crystal & case & functional & remark & initial-state O 1s binding-energy shift (relative to its element's mean in the defect-free film) [eV] & initial-state O 1s binding-energy shift (relative to the same atom without the defect) [eV] \\
\hline
amorphous 2:3:1 indium-gallium-zinc oxide & O atom (bonded to 2 In, 1 Ga and 1 Zn; to 1 In, 1 Ga and 1 Zn without the defect; 3.42 Å from the defect) at an O vacancy with one H 3.9 Å away (charge -1; as H on metal; the missing O was bonded to 1 In, 2 Ga and 1 Zn; the metals nearest to the vacant site are Zn at 1.5 Å, Ga at 1.8 Å, Ga at 2.1 Å, Zn at 2.6 Å and In at 3.6 Å) & r2SCAN meta-GGA & not checked against measurements; a learned potential made the glass; metals trap two of the electrons, and in HSE06 such forms are almost never as stable as charge +1; without the cell's charged background, about 0.2 eV higher per unit of positive charge; with the core hole its sign may differ & 0.12 & 0.13 \\